When Cs2Rb2Au2AsP (Pm) is calculated with rSCAN (remark: doubtful: it includes the strain energy of another functional's geometry), the mixing enthalpy with respect to Ama2 CsRbAuP and Ama2 CsRbAuAs is 0.021 meV atom⁻¹.